Simulation summary

With r2SCAN with semicore states, we obtain for an O atom (bonded to 4 In and 1 Zn at 2.13 to 2.50 Å) in amorphous oxide of In and Zn in the atomic ratio 2:1 (defect-free, melt-quenched sample 4) (remark: such values missed their lab check; a learned potential made the glass) a C_Q(¹⁷O) of -1.56 MHz. With HISS, we obtain for In_i point defect near the interface of a-HfO2 on a-InGaZn4O7 (2.7 Å into the amorphous HfO2 from interface 1, bonded to 5 O at charge +3, bonded to 2 Hf + 3 O at charge +1, Fermi level at the VBM of amorphous InGaZn4O7, against tetragonal In) (remark: one site in one model; a hybrid's energy for a metal is a doubtful reference; not checked against measurements) a defect formation energy E_f for q = +1 of -1.77 eV. Calculations on the reaction CH3CH2I* → CH3CHI* + H* on Mo(110) precovered with 2.9 (CH3)3CN per nm² (1.75 nm² cell) with r2SCAN+rVV10//rev-vdW-DF2 (remark: not checked against measurements) yield a ΔE of reaction with adsorbates at infinite separation of 1.42 eV. Calculations on a surface Si atom (bonded to 2 O and C, and to O of the adsorbate; 0.4 Å below the adsorbate-free surface's top heavy atom) beside reacted Hf(OiPr)4 (split into C9H21HfO3 (on O) and C3H7O (on Si)) on amorphous SiO2 with a surface Si-CH3 density of 4.1 nm⁻² (at a coverage of 0.34/nm²) with PBEsol ΔSCF on r2SCAN+rVV10 geometries (remark: its lab check passed, but had no case like this; one small patch, and a learned potential made the glass; other products may be lower) yield a binding energy Eb of the silicon 2p3/2 level with respect to the vacuum level of the surface without adsorbates (calibrated to one measured line) of 107.21 eV and a XPS chemical shift of Si 2p3/2 from the substrate component of -0.63 eV. Calculations on AlSb (F-43m) with C on 6.25% of the Sb sites (1.1×10²¹ cm⁻³) (periodic array of neutral dopants, at the undoped r2SCAN+rVV10 lattice, no spin-orbit coupling) with DFT-r2SCAN (remark: not checked against measurements) yield a Fermi level depth below the valence band maximum (undoped host, rigid-band approximation, same hole concentration) of 0.272 eV and a DOS at the Fermi level in the rigid-band approximation (undoped host, same hole density) of 6.2e+21 per eV per cm³. Calculations on amorphous W4N with one W atom replaced by Nb (mean value over the sites sampled) with PBEsol on r2SCAN geometries (remark: not checked against measurements; a learned potential made the glass; sites were chosen for an easy hop of the host's atom) yield a vacancy-mediated migration barrier into an adjacent W vacancy of 0.44 eV. With ωB97M-V/C-PCM//B3LYP-D4, we obtain for the aqueous oxidation of the Si-Si bond of SiH2(NH2)-SiH3 (a cluster model of silicon-rich nitride) by HO2⁻ (3 additional explicit water molecules, 1 M etchant, stepwise oxidation) (remark: this method missed its lab check) a Gibbs free energy of the reactant complex relative to the separated reactants at 25 °C of 22.1 kJ/mol, a ΔG‡(TS1) vs. separated reactants (Si–O formation, 25 °C) of 25.4 kJ/mol, a Gibbs free energy of the first intermediate (bond intact) relative to the separated reactants at 25 °C of 13.3 kJ/mol, a ΔG(TS2) relative to separated reactants at 25 °C, Si–O forms and Si–O breaks of 37.4 kJ/mol, a ΔG of the second intermediate vs. separated reactants (adduct, 25 °C) of 3.6 kJ/mol and a Gibbs energy of the third transition state relative to the separated reactants (Si-O forms, Si-Si breaks and O-O breaks, 25 °C) of 29.9 kJ/mol. Calculations on interstitial Zn in wurtzite GaN (P63mc) (neutral, 1e20 defects/cm³) with PBEsol (partly with r2SCAN force constants) + T-matrix and Boltzmann transport (remark: the same calculation in r2SCAN missed its lab check) yield a mode-averaged phonon-defect scattering rate at ν = 1 THz of 0.14 ns⁻¹, a mode-averaged phonon-defect scattering rate at ν = 1.5 THz of 0.94 ns⁻¹, a mode-averaged phonon-defect scattering rate at ν = 2 THz of 4.8 ns⁻¹, a mode-averaged phonon-defect scattering rate at ν = 3 THz of 130 ns⁻¹, a mode-averaged phonon-defect scattering rate at ν = 4 THz of 110 ns⁻¹ and a mode-averaged phonon-defect scattering rate at ν = 6 THz of 99 ns⁻¹. Calculations on CH2CH2NCH2(ads) on Ni2Al3(10-11) with Al termination with r2SCAN+rVV10//rev-vdW-DF2 (remark: the same calculation in rev-vdW-DF2 missed its lab check) yield an E_f [CH4(g)/NH3(g)/H2(g) reference] of 1.97 eV. Calculations on the reaction AlH(CH3)* → Al(CH3)* + H* on Al/Cu-terminated θ-CuAl2(101) with harmonic transition-state theory on optB88-vdW//rev-vdW-DF2 (remark: the same calculation in rev-vdW-DF2 missed its lab check on barriers) yield a log10 k_fwd (s⁻¹) at 200 °C of 9.5, a log10 k_fwd (s⁻¹) at 300 °C of 10.1, a log10 k_fwd (s⁻¹) at 400 °C of 10.6 and a log10(k_rev/s⁻¹) at 300 °C, per site at unit coverages of 9.4. With B3LYP-D4/C-PCM, we obtain for the third intermediate (INT3) in the aqueous H3PO4 cleavage of the Zr-O bond of Zr(OH)F2-OZr(OH)3, a cluster model of ZrO2 (3 further explicit waters, etchant at 1 mol/L, a path on which the metal first binds the new group; at this point: with the bond whole and a new group other than water on the metal) a Zr–O_LG distance (LG: leaving group) of 2.158 Å. With r2SCAN+rVV10, we obtain for layered hexagonal AlN co-doped with 4.17 cat% B and 4.17 cat% Gd, held flat (fully relaxed, single Al44B2Gd2N48 SQS) (remark: not checked against measurements) a unit-cell parameter a of 3.283 Å and a c lattice parameter of 4.265 Å. Calculations on an In atom (neighbours O at 2.09, 2.19, 2.20 and 2.30 Å; H at 1.76 Å; nearest metal Ga at 3.18 Å; 1.76 Å from the defect) at an O vacancy holding one H (charge -1; as H on metal; the missing O was bonded to 1 In, 1 Ga and 2 Zn; nearest metals Ga at 1.7 Å, Zn at 1.9 Å, Zn at 1.9 Å, In at 2.6 Å and Ga at 3.2 Å) in amorphous InGaZnO_x (In/Ga/Zn molar ratio 4/2/3) with LAK ΔSCF on r2SCAN geometries (remark: not checked against measurements; a learned potential made the glass; metals trap two of the electrons, and in HSE06 such forms are almost never as stable as charge +1; without the cell's charged background, about 0.2 eV higher per unit of positive charge) yield an In 3d core-level binding energy shift relative to the In average in the defect-free film of 0.08 eV. With DFT-r2SCAN, we obtain for a-In-Ga-Zn-O (In:Ga:Zn = 1:4:1) containing an Cl_i defect (EF − E_CBM = 0, Δμ = 0 with respect to ½Cl2) (remark: a learned potential made the glass; not checked against measurements) a formation energy standard deviation among defect sites, charge -1 of 0.54 eV. Calculations on the Lu–Ti complex (Lu_Hf–Ti_Hf) in m-hafnium(IV) oxide (charge +1, spin 1, about C1 symmetry, nucleus: Ti with 7 O at 1.82 to 2.22 Å, part of the defect, 2.08 Å from the atom with the most spin) with r2SCAN on HSE06 geometries (remark: transition-metal guests' couplings missed their lab check; much of the isotropic part may be the PAW potential's error; the orbital term is left out, and may be large; in a test radical the isotropic part was over 25% off the all-electron value) yield an isotropic part of the ⁴⁷Ti hyperfine tensor of 2.71 MHz. With r2SCAN+rVV10 on r2SCAN geometries, we obtain for an Ru atom inserted into amorphous Sc2O3 (in charge state +4, EF = (E_VBM + E_CBM)/2, averaged over the most favourable site per cell) (remark: not checked against measurements; a learned potential made the glass) a solution energy referenced to bulk Ru of 3.68 eV and a formation energy with μ_Ru set to the energy of an isolated Ru atom of -2.99 eV.